With PBEsol, we obtain for the (010) facet of Ti5WGe2Si2 [Cmmm] (6.5 Å thick film) a work function φ of 3.93 eV.

With HSE06, we obtain for a thin (001)-oriented layer of Ti2Co (~10 Å thick ({100} of the parent cubic lattice), outermost Ti replaced by Nb) (remark: doubtful) a work function φ of 4.02 eV.

Calculations on the (100) facet of PdAu [Pmma] (11.7 Å thick film) with optB88-vdW yield a work function φ of 5.66 eV.

Calculations on Sn substituting for Ga in a sheet of RhGaSe3 (1 in 4) with HSE06 (remark: doubtful) yield a work function φ of 5.24 eV.

With SCAN+rVV10, we obtain for the (110) facet of Ni2AgSi [P4/mmm] (9.7 Å thick film) a work function φ of 4.71 eV.

With optB88-vdW, we obtain for the (010) facet of La3NTeSe [P21/m] (4.2 Å thick film) a work function φ of 2.55 eV.

With r2SCAN, we obtain for the (001) facet of MnFe2Pt8 [C2/m] (11.8 Å thick film) a work function φ of 4.88 eV.

Calculations on the (101) surface of Ca5Mg4Y [P4/mmm] (15.2 Å film) with HSE06 yield a work function φ of 3.06 eV.